Calculated properties

formula	symmetry	system	theory	ionization energy [eV]
(010) orthorhombic ordered In0.8Al0.2P0.4Sb0.6 surface	Imm2	8.8 Å thick film	hybrid DFT (HSE06)	4.85
(100) tetragonal ordered Mg0.5Cd0.5S surface	P-4m2	6.1 Å thick film	r2SCAN+D4	6.13
ordered SnS1.2Se0.8	-	2D sheet	DFT (r2SCAN)	6.52
(110) tetragonal CuAsO4 surface	I41md	4.5 Å thick film	v2-sregTM	8.18
(11-20) trigonal PbVAsO6 surface	P312	10.0 Å thick film	DFT (PBEsol)	6.97
Rb2PdCl3I	Amm2	(110) surface, 4.1 Å film	DFT (r2SCAN)	5.80
(100) orthorhombic SrAu2SiSe4 surface	I222	13.1 Å thick film	PBEsol+D3	5.54
(010) orthorhombic EuCl2 surface	Pnma	4.4 Å thick film	DFT (r2SCAN)	3.86